Computed values

According to r2SCAN, with a core hole, ordered TiSe0.5S1.5 (#164) (element: Ti) has an average Ti 2p3/2 binding energy (core-hole method) of 455.23 eV and a largest Ti 2p3/2 core-level shift between any two sites of 0.12 eV.